First-principles data

Compound  Symmetry  Method  Absorption of a small sphere in water (400 to 700 nm) [μm²/μm³]  Absorption of a small sphere in water (700 to 1350 nm) [μm²/μm³]
SnRhRuNb  I4̄m2, #119  r2SCAN meta-GGA  7.4  3.1
Zn₆RhLa₂  P3̄m1, #164  r2SCAN meta-GGA  17  4.4
PdPt6Al  P4/mmm  r2SCAN meta-GGA  15  3.0
Mg2HfZr3N6  C2/m  r2SCAN meta-GGA  9.7  30
ZnNi₄La₂Ge₃  P4̄m2, #115  r2SCAN meta-GGA  21  6.8
Ga₂Ag₃Sc₂  Cmmm, #65  r2SCAN meta-GGA  17  5.8
Mn₂La₂RaO₇  I4/mmm, #139  r2SCAN+U  9.4  16
VSi₂  Fddd, #70  r2SCAN meta-GGA  8.9  2.7
Ir₂Hf₃Si₃  Cmcm, #63  r2SCAN meta-GGA  11  5.8
CoFe₁₅  Pm3̄m, #221  r2SCAN meta-GGA  15  6.5
Y3Ir2Ga7  Cmmm  r2SCAN meta-GGA  21  5.6
SnLa₂N  Cccm, #66  r2SCAN+rVV10  19  10
AuSbTeO₆  P3̄1c, #163  r2SCAN meta-GGA  6.2  5.1
Al₈Ag₃La₃  Immm, #71  r2SCAN meta-GGA  12  3.7
Au₁₅Pd₂Ca₂  R3̄m, #166  r2SCAN meta-GGA  23  5.3
VGe₂  I4/mcm, #140  r2SCAN meta-GGA  9.2  4.4
NiLaBC  P4/nmm, #129  r2SCAN meta-GGA  18  6.8
GaIr₄Sc₃  R3̄m, #166  r2SCAN meta-GGA  18  4.4
CuRhMgSc  F4̄3m, #216  r2SCAN meta-GGA  24  5.5
Ga₁₀AgLa₂  I4/mmm, #139  r2SCAN meta-GGA  10  3.5
Sr2YPd3Sb4  P-4m2  r2SCAN+rVV10  14  11
FeMoB₂  Amm2, #38  r2SCAN meta-GGA  14  4.0
Ag₄Te  I4/m, #87  r2SCAN meta-GGA  17  5.6
Ga₂In₂Ba₃  C2/m, #12  r2SCAN meta-GGA  21  6.4